Calculated properties

BaTeSeS (space group Pmm2, no. 25) by HSE12s -> DOS within ~0.4 eV of E_F 0.103 states/eV per atom, highest phonon frequency at q = 0 for the cell used in the calculation 248.4 cm⁻¹